Simulation summary

[rev-vdW-DF2] transition state for diffusion of F into the Si-terminated C49-TiSi2(021) surface, axes a < c < b, 1.2 F atoms/nm², between its most stable site up to 2.37 Å deep and that 2.37 to 4.73 Å deep (remark: the real surface would probably be partly covered by its own adatoms): vibrational wavenumber of F in the frozen host (lower of two modes normal to the path) = 245 1/cm, ν_⊥(F) (higher of two modes perpendicular to the path, fixed host) = 570 1/cm
[rev-vdW-DF2] atomic F adsorbed on stepped Ir(211), adsorbate density 9.6 F nm⁻² (7/cell), lowest-energy position of the weakest-bound atom, remaining adsorbates on the surface: F local vibrational mode (LVM) frequency, lowest of three, host frozen = 104 1/cm, vibrational wavenumber of F in the frozen host (intermediate mode of three) = 144 1/cm, highest of the three vibrational frequencies of F (host atoms fixed) = 537 1/cm
[rev-vdW-DF2] atomic fluorine incorporated interstitially just below the (111)-oriented Mo surface, most favorable subsurface site in the 2.15–4.3 Å depth range for the most weakly adsorbed atom at a coverage of 9.7 F atoms per nm² (5 per supercell), the rest left on the surface (remark: metastable, as a structure with another adatom moved lies lower): F local vibrational mode (LVM) frequency, lowest of three, host frozen = 343 1/cm, vibrational wavenumber of F in the frozen host (intermediate mode of three) = 497 1/cm, highest of the three vibrational frequencies of F (host atoms fixed) = 547 1/cm
[rev-vdW-DF2] F absorbed interstitially just under the Si-terminated (112) surface of WSi2 (tetragonal), most favorable subsurface site in the top 2.15 Å for the most weakly adsorbed atom at a coverage of 4.8 F atoms per nm² (4 per supercell), the rest left on the surface (remark: a host atom moved far off its site): F local vibrational mode (LVM) frequency, lowest of three, host frozen = 229 1/cm, vibrational wavenumber of F in the frozen host (intermediate mode of three) = 297 1/cm, highest of the three vibrational frequencies of F (host atoms fixed) = 438 1/cm
[r²SCAN] an extra F atom in amorphous Ru72B28, in one cell, at the highest saddle of the easiest endless path, with nearby atoms Ru 2.05, B 2.18, Ru 2.23, Ru 2.26, Ru 2.27, Ru 2.48 Å away (remark: a learned potential made the glass; no mode is imaginary here, as the unstable one also moves the host): ν_min of the three F modes (host fixed) = 186 1/cm, frequency of the second-lowest of the three fluorine vibrational modes with the host held fixed = 217 1/cm, highest of the three F vibrational frequencies with host atoms fixed = 464 1/cm